{"formula": "Pd6Al5", "sg": "C2/m, monoclinic", "case": "Cu-on-Pd substitution (13-fold site), sublattice concentration 1/18", "xc": "DFT (r2SCAN)", "lattice parameter a [angstrom]": 7.250, "b [angstrom]": 12.91, "lattice constant c [angstrom]": 4.308, "⟨d⟩ from the doped site to its 13 NNs [angstrom]": 2.791, "lattice volume change on a per-atom basis [%]": -0.532}
{"formula": "Mg3CdSn2O8", "sg": "Imm2", "case": "neutral Cd-on-Mg antisite (6-fold site), 28-atom cell", "xc": "B3PW91", "calculated width of the largest electronic gap close to EF [eV]": 3.225, "calculated HOMO-LUMO energy gap ΔEHL [eV]": 3.225}
{"formula": "TiVO4", "sg": "Pmma, orthorhombic", "xc": "hybrid DFT (HSE06)", "remark": "doubtful", "calculated electronic band gap [eV]": 0.61}
{"formula": "CdHg5Te6", "sg": "P3m1, trigonal", "case": "neutral Te vacancy (site 5 of 6), 36-atom host supercell, chemical potentials taken from the elemental phases", "xc": "DFT-PBEsol", "defect formation energy [eV]": 1.67}
{"formula": "NbWMo2Te8", "sg": "Pm, monoclinic", "case": "Se-on-Te substitution (site 7 of 8), sublattice concentration 1/32", "xc": "r2SCAN+D3(BJ)-ATM", "remark": "doubtful: it includes the strain energy of another functional's geometry", "energy of substitution [eV]": -0.39}
{"formula": "Y3MoC3", "sg": "Cmcm, orthorhombic", "case": "neutral Mo vacancy, 28-atom host supercell, chemical potentials taken from the elemental phases", "xc": "OFR2", "remark": "doubtful: it includes the strain energy of another functional's geometry", "defect formation energy [eV]": 5.23}
{"formula": "TiVSn2S8", "sg": "P2/m, monoclinic", "xc": "TM", "remark": "doubtful: it includes the strain energy of another functional's geometry", "heat of formation [eV/atom]": -0.80}
{"formula": "Li2BeGeSe4", "sg": "I-4", "xc": "hybrid DFT (HSE06)", "heat of formation [eV/atom]": -0.92}
{"formula": "GaAl3N4", "sg": "P21", "case": "In substituting for Ga, 1 in 4", "xc": "r2SCAN+rVV10", "remark": "doubtful: it includes the strain energy of another functional's geometry", "energy of substitution [eV]": 1.54}
{"formula": "LaNiSb", "sg": "P6_3/mmc, hexagonal", "case": "(11-20) slab, 4.4 Å thin film", "xc": "PBEsol+DMFT", "calculated electronic band gap [eV]": 0.28}
{"formula": "Li5CuSb2S8", "sg": "P1, triclinic", "xc": "DFT (r2SCAN)", "remark": "doubtful", "effective mass of electrons [m_e]": 0.81}
{"formula": "K2LaRuO6", "sg": "Fm-3m, cubic", "case": "Rb-on-K substitution, sublattice concentration 1/6", "xc": "DFT-PBEsol", "electronic DOS in a window of about ±0.4 eV centered on the Fermi energy [states/eV per atom]": 0.474}
{"formula": "BaPd8P2", "sg": "C2/m", "case": "neutral P vacancy, 33-atom cell", "xc": "r2SCAN+SOC", "electronic DOS in a window of about ±0.4 eV centered on the Fermi energy [states/eV per atom]": 0.489}
{"formula": "AgGaOS", "sg": "P2_1/c, monoclinic", "xc": "DFT (LDA)", "remark": "doubtful: it includes the strain energy of another functional's geometry", "heat of formation [eV/atom]": -0.99}
{"formula": "HfZrCoNi", "sg": "Amm2", "case": "(110) surface, 5.0 Å film", "xc": "DFT (r2SCAN)", "mean NN distance [angstrom]": 2.450, "film thickness (nucleus to nucleus) [angstrom]": 3.623, "smallest interatomic separation [angstrom]": 2.403}
{"formula": "RhAu2Bi4", "sg": "C2/m, monoclinic", "case": "neutral Rh vacancy, 28-site supercell", "xc": "hybrid DFT (HSE06)", "electronic DOS in a window of about ±0.4 eV centered on the Fermi energy [states/eV per atom]": 0.395}
{"formula": "ScGaAl2O6", "sg": "P-3m1, trigonal", "case": "Cl-on-O substitution (next to 1 Al and 3 Ga), 16.7% Cl doping", "xc": "DFT (r2SCAN)", "remark": "doubtful: the moment doesn't fit the electron count, so bands are partly filled on this k-mesh", "net μ_spin per cell [μ_B]": 0.827, "maximum site-projected spin moment [μ_B]": 0.358}
{"formula": "In3AlO6", "sg": "P-6m2", "case": "(11-20) surface, 6.8 Å film", "xc": "hybrid DFT (HSE06)", "mean NN distance [angstrom]": 1.965, "film thickness (nucleus to nucleus) [angstrom]": 5.805, "smallest interatomic separation [angstrom]": 1.757}
{"formula": "MgGaAlO4", "sg": "Cm, monoclinic", "case": "neutral Mg-on-Ga antisite defect, 28-site supercell", "xc": "DFT (r2SCAN)", "net μ_spin per cell [μ_B]": 1, "maximum site-projected spin moment [μ_B]": 0.273}
{"formula": "Ti4SiC2S", "sg": "P-6m2, hexagonal", "xc": "DFT-PBEsol", "electronic DOS in a window of about ±0.4 eV centered on the Fermi energy [states/eV per atom]": 0.340}
{"formula": "LaLuNb2O8", "sg": "P2, monoclinic", "xc": "DFT (r2SCAN)", "calculated width of the largest electronic gap close to EF [eV]": 3.849, "calculated HOMO-LUMO energy gap ΔEHL [eV]": 3.849}
{"formula": "Ru4Rh3", "sg": "P6_3/m, hexagonal", "case": "neutral Ru vacancy (next to 5 Rh and 7 Ru), 28-site supercell", "xc": "DFT (r2SCAN)", "mean outward relaxation of the nearest neighbours around the defect [angstrom]": -0.020, "maximum displacement of a host atom from its unrelaxed position [angstrom]": 0.044}
{"formula": "Sc2IrCoGa4", "sg": "Amm2, orthorhombic", "case": "(010) slab, 4.1 Å thin film", "xc": "DFT-PBEsol", "electronic DOS in a window of about ±0.2 eV centered on the Fermi energy [states/eV per atom]": 0.904}
{"formula": "FeCr2S4", "sg": "C2/m", "case": "(001) surface, 10.2 Å film", "xc": "hybrid DFT (HSE06)", "magnetization M [Bohr magnetons per atom]": 1.06}